| formula | symmetry | observed | functional | remark | formation energy [eV/atom] |
|---|---|---|---|---|---|
| Rb2AuF | R-3m | - | SG4 | - | -1.22 |
| Ga2Al2B2Sb3P3 | No. 5 | - | MACE-MPA-0 (machine-learned potential) | - | -0.06 |
| TaS2H | No. 160 | - | RPA@r2SCAN | - | -1.03 |
| ZrMoTe4 | No. 59 | - | vdW-DF2 | doubtful: it includes the strain energy of another functional's geometry | -0.26 |
| BaLaMnO4 | No. 107 | - | HSE06 | - | -2.74 |
| BaRuAs2 | No. 166 | - | PBEsol | - | -0.59 |
| Na3RbAg2Bi2 | No. 6 | - | r2SCAN+rVV10 | doubtful: it includes the strain energy of another functional's geometry | -0.31 |
| NbRuPd | No. 194 | - | r2SCAN | - | -0.20 |
| Ta2WAl | No. 123 | - | PBEsol | - | -0.11 |
| MgGeN2 | No. 8 | - | PBEsol | - | -0.58 |
| Zr4AuGe | No. 97 | - | PET-OMAD-S (machine-learned potential) | - | -0.56 |
| Mg2TiO4 | No. 55 | Mg2TiO4 (Fd-3m): formation enthalpy = -2164 kJ/mol (298 K) | PBEsol | - | -2.90 |
| MgSnCu3Ag | No. 160 | - | r2SCAN+SOC | - | -0.04 |
| CaLaCdCu | No. 216 | - | vdW-DF-C09 | - | -0.16 |
| NaIn2BiI6 | No. 146 | - | AM05 | - | -0.86 |
| PbTiSe3 | No. 2 | - | PBEsol | - | -0.80 |
| GaSb3SeTe5 | No. 6 | - | r2SCAN+rVV10 | - | -0.18 |
| Ag2PSe4 | No. 121 | - | MS1 | doubtful: it includes the strain energy of another functional's geometry | -0.03 |
| ZrTaSnTe6 | No. 156 | - | HSE06+D3(BJ) | - | -0.49 |
| PtCuAsS2 | No. 36 | - | PBEsol | - | -0.45 |
| Ti4C | No. 141 | - | PET-OMAD-S (machine-learned potential) | - | -0.31 |
| NiIn2 | No. 225 | - | r2SCAN-L | - | -0.17 |
| Sn5S2Se3 | No. 139 | - | LDA | - | -0.48 |
| NbMo5Ir2 | No. 115 | - | rVV10 | doubtful: it includes the strain energy of another functional's geometry | -0.11 |
| ScVO4 | No. 63 | - | r2SCAN | - | -3.16 |
| TaTiRh4Al6 | No. 139 | - | mBEEF | - | -0.98 |
| Ti5NbC3 | No. 157 | - | PET-OMAD-S (machine-learned potential) | - | -0.69 |
| Y4FeRuNi2 | No. 139 | - | RPA@PBEsol | doubtful: it includes the strain energy of another functional's geometry | -0.22 |
| Rb5H4Cl | Immm | - | PBEsol | - | -0.54 |
| NbCoPtSi2 | No. 119 | - | HSE06 | doubtful: the cells may be in different spin or electronic states, so their differences needn't come from the stated change | -0.50 |
| Sr2Cd2SiGe | P4mm | - | PBEsol | - | -0.42 |
| Ti2NbAlC2 | No. 186 | - | r2SCAN+SOC | - | -0.87 |